Computed values

crystal & case & theory & remark & core-level Hf 4f7/2 binding-energy shift (relative to the substrate's own line) [eV] \\
\hline
amorphous HfO2 with 6.7 OH per nm² & Hf atom (bonded to 4 N, and to O of the surface) of intact adsorbed Hf(NMe2)4, coverage 0.84 per nm² & PBEsol ΔSCF on r2SCAN+rVV10 geometries & its lab check passed, but had no case like this; one small patch, and a learned potential made the glass; at best metastable, as a reacted form is lower; a bond of the surface opens; less sure for a transition metal in a compound & -0.44 \\